DFT results

At the rev-vdW-DF2//r2SCAN+rVV10 level, the etch step *OH + *OH → *O + H2O(g) (H2O forming from OH and a neighbouring OH; once the site has reacted with 2 HF) on bare (111)-oriented bixbyite In₂O₃ surface (1.78 nm² cell) (remark: not checked against measurements; a better way to the gas may need less; the product is barely a minimum) shows a desorption energy of the gaseous product of 1.15 eV.
At the r2SCAN+rVV10 level, the etch step *WBr4 + *Br → WBr5(g) (the W is an adatom, and takes Br from the terrace) on W(110) + 3.5 Br nm⁻² (terrace) (1.13 nm² cell) (remark: not checked against measurements; a structure isn't fully relaxed; other bonds change too; the open-shell product is less sure) shows a desorption energy of the gaseous product (from its lowest adsorbed form found) of 6.53 eV.
According to RPBE//r2SCAN+rVV10, the etch step *OH + *OH → *O + H2O(g) (H2O forming from OH and a neighbouring OH; once the site has reacted with 2 HF) on clean m-HfO₂(1̄11) (1.31 nm² cell) (remark: not checked against measurements; a better way to the gas may need less; other bonds change too; the reference surface relaxed to a lower form) has a desorption energy of the gaseous product of 1.08 eV.
At the RPBE//r2SCAN+rVV10 level, the reaction N-Ta(NtBu)(NEt2)2* + H → N-Ta(NtBu)(NEt2)(NEtCHMe)* + H2 (hydrogen abstraction by a radical; following N-H* + Ta(NtBu)(NEt2)3 → N-Ta(NtBu)(NEt2)2* + HNEt2; the grafted Ta is bonded to one N of the surface) on θ-TaN(0001), with a full layer of NH in the places of the next N (0.89 nm² cell) (remark: not checked against measurements; its electronic state is in doubt) shows a desorption energy of the gaseous product of -0.07 eV.